compound  symmetry  system  functional  remark  electron affinity χ from a semilocal functional [eV]  ionization potential (semilocal DFT) [eV]  measured
PtAsSe  Pbcn, no. 60  (100) face  r2SCAN+rVV10  -  4.36  5.49  -
ZrSi2O6  C2/c, no. 15  (110) face  r²SCAN  about 1.4 eV more on a face of like energy  1.84  7.42  -
MgHg2Cd2Te5  I-4m2  (001) surface  r2SCAN+rVV10  -  4.29  5.05  -
orthorhombic-I HfO2  Pbca, no. 61  (121) face  r²SCAN  -  2.72  7.54  HfO2 (phase not stated): electron affinity = 2.7 eV
Ge4(CO3)Cl6·H2O  P2_1/m, no. 11  (001) face  r2SCAN+rVV10  -  3.12  6.69  -
Cs2(SH)I  P21/m  (001) surface  r2SCAN+rVV10  about 0.5 eV less on a face of like energy  1.38  5.23  -
WSe2  P6_3/mmc, no. 194  (0001) face  r2SCAN+rVV10  -  3.96  4.83  ionisation energy = 5.3 eV ((0001) face, photoemission); WSe2 (P63/mmc): electron affinity = 4 eV (n-type)
tetragonal BaO2  I4/mmm, no. 139  (001) face  r2SCAN+rVV10  -  2.02  4.67  -